Calculated properties

Calculations on Pt_Si at the vacancy-type Frank partial in Si in Fd3̄m, No. 227 (Burgers vector 1/3⟨111⟩, line along ⟨110⟩, fault plane (111), core structure: 5/7 ring, with every atom fourfold, one defect per 15.4 Å of line) with HSE06 on r2SCAN geometries (remark: the same calculation in r2SCAN missed its lab check) yield a binding energy to the dislocation in charge state 0 (positive = attractive) of 1.68 eV and a binding energy to the dislocation in charge state -1 (positive = attractive) of 1.86 eV.
With HSE06 on r2SCAN geometries, we obtain for N on C's site at the C core of the 90° Shockley partial in SiC in F-43m (Burgers vector 1/6⟨112⟩, line along ⟨110⟩, glide plane (111), core structure: glide set, with the double-period reconstruction, one defect per 12.3 Å of line) (remark: the same calculation in r2SCAN missed its lab check in Si) a defect–dislocation interaction energy, attraction counted as positive, Fermi energy 0.55 eV above the valence band edge of 0.48 eV and a defect–dislocation interaction energy, attraction counted as positive, Fermi energy 2.23 eV above the valence band edge of 1.14 eV.
With r2SCAN, we obtain for a missing aluminum atom at the arsenic-terminated core of the 30° Shockley partial in aluminum arsenide (AlAs) in F4̄3m, No. 216 (Burgers vector 1/6⟨112⟩, line along ⟨110⟩, glide plane (111), core structure: glide set, with its core atoms paired along the line, one defect per 16.1 Å of line) (remark: this method missed its lab check in Si; includes the potential of a charged line, which depends on the cell) a defect–dislocation interaction energy, attraction counted as positive, Fermi energy 0.69 eV above the valence band edge of 1.22 eV and a defect–dislocation interaction energy, attraction counted as positive, Fermi energy 1.05 eV above the valence band edge of 1.28 eV.
With PBEsol, we obtain for zirconium replacing tantalum at the pure screw (1/2)⟨111⟩ dislocation in Ta in Im3̄m, No. 229 (1/2⟨111⟩ dislocation, line along ⟨111⟩, one defect every 8.5 Å along the dislocation) (remark: the same calculation in r2SCAN missed its lab check) an Eb to the dislocation, positive if attractive of 0.24 eV.
With HSE06 on r2SCAN geometries, we obtain for In on P's site at the In core of the 30° Shockley partial in indium phosphide (InP) in F4̄3m, No. 216 (Burgers vector 1/6⟨112⟩, line along ⟨110⟩, glide plane (111), core structure: glide set, with its core atoms paired along the line, one defect per 16.7 Å of line) (remark: the same calculation in r2SCAN missed its lab check in Si) a binding energy to the dislocation in charge state 0 (positive = attractive) of 1.29 eV.
Calculations on substitutional Hf on the Au site at the 1/2⟨110⟩ edge dislocation in Au in Fm3̄m, No. 225 (1/2⟨110⟩(111) slip system, dislocation line along ⟨112⟩, one defect every 10.0 Å along the dislocation) with r2SCAN on PBEsol geometries (remark: this method missed its lab check in other metals) yield an Eb to the dislocation, positive if attractive of 0.06 eV.
With PBEsol, we obtain for Os_W at the 71° mixed 1/2⟨111⟩ dislocation in W in Im3̄m, No. 229 (1/2⟨111⟩(110) slip system, dislocation line along ⟨111⟩, one defect every 8.2 Å along the dislocation) (remark: the same calculation in r2SCAN missed its lab check) an Eb to the dislocation, positive if attractive of 0.98 eV.
With HSE06 on r2SCAN geometries, we obtain for Sn substituting for Al at a c-type threading screw dislocation (TSD) in aluminum nitride (AlN) in P6₃mc, No. 186 (b = [0001], u = [0001], lowest-energy core of those found, linear defect density 1/(10.0 Å)) (remark: the same calculation in r2SCAN missed its lab check in Si) a defect–dislocation interaction energy, attraction counted as positive, Fermi energy 1.8 eV above the valence band edge of 1.49 eV and a defect–dislocation interaction energy, attraction counted as positive, Fermi energy 3.94 eV above the valence band edge of 3.52 eV.